First-principles data

Sc2PbSb (scandium lead antimonide) [Cmcm] by MACE-MPA-0 (machine-learned potential) => lowest optical phonon frequency at Γ (imaginary shown as negative) 26.93 cm-1